First-principles data

formula & symmetry & system & method & result \\
\hline
Al$_3$Co$_4$Cr & P4/mmm, no. 123 & - & DFT-PBEsol & density of states N(E) averaged over approximately E$_F$ ± 0.2 eV 0.613 states/eV per atom; spin polarisation near the Fermi level 73.00 %; maximum local spin moment 1.435 μB \\
In2Ga2Al3P7 & R3m & - & PET-MAD-S 1.6 (machine-learned potential) & average volume per atom 21.9 Å^3/atom \\
Ni$_2$CoFe$_4$ & Fmm2, no. 42 & +3% biaxial strain in the (001) plane & N12 & density of states N(E) averaged over approximately E$_F$ ± 0.2 eV 0.931 states/eV per atom; spin polarisation near the Fermi level -46.23 %; maximum local spin moment 2.593 μB \\
Sn$_3$Hf$_2$Se$_{10}$ & P$\bar{3}$m1, no. 164 & on the lattice of Hf2Sn3S10 & r2SCAN+D3(BJ) & ⟨d$_{NN}$⟩ 2.641 Å; mean Se-site bond distance (CN = 3) 2.641 Å \\